r2SCAN meta-GGA predicts that KYC2O6 [C2/c, no. 15] has a formation energy of -2.3 eV/atom.
r2SCAN meta-GGA predicts that Nb2Se2S [P21/m, no. 11] has a formation energy of -1.0 eV/atom.
HSE06 hybrid DFT gives ordered Mg0.125Zn0.875Se [F-43m, no. 216] a formation energy of -0.9 eV/atom.
r2SCAN+U+rVV10 gives PtCu2Y2Sr2BaO10 [Cm, no. 8] a formation energy of -2.5 eV/atom.
r2SCAN meta-GGA predicts that GaFe5Ge2 [P2/c, no. 13] has a formation energy of 0.1 eV/atom.
r2SCAN+rVV10 gives ordered GeTe0.75S0.25 [Pc, no. 7] a formation energy of -0.1 eV/atom.
r2SCAN meta-GGA gives In2RhNd [Cmcm, no. 63] a formation energy of -0.7 eV/atom.
r2SCAN meta-GGA gives PdSrSb [P-6m2, no. 187] a formation energy of -1.0 eV/atom.